{"formula": "B3AlSb4", "sg": "Pm, no. 6", "xc": "DFT-PBEsol", "mean atomic volume [Å³ per atom]": 20.4}